Q: What does SevenNet-0+D3(BJ) (machine-learned potential) give for 3C-SiC (F-43m)?
A: The E_f is -0.33 eV per atom.
Measurements on it find a formation enthalpy of -65.3 kJ/mol (β, cubic, 298 K).

Task: estimate the PW91 result for orthorhombic Y3AlN4 (Cmmm) (Immm order with 42% unlike pairs) (remark: doubtful: it includes the strain energy of another functional's geometry).
Answer: energy relative to the Cmmm ordering 0.005 meV/atom

Task: estimate the GFN1-xTB (tight binding) result for orthorhombic Mo3SnS8 (Pmm2) (remark: doubtful: it relaxed to a cell whose proportions differ from the given one's by over 8%).
Answer: V/N 18.1 Å³ per atom

Task: estimate the LDA result for tetragonal CdAlInTe4 (I-4).
Answer: electron band mass 0.12 m_0